HSE06 predicts that a Ni substitutional (Ni_Si) in Si (charge -2, spin 1, about C3v symmetry) has a sum of Ni atomic spin populations of 1.09 electrons and a sum of Si atomic spin populations of 0.91 electrons.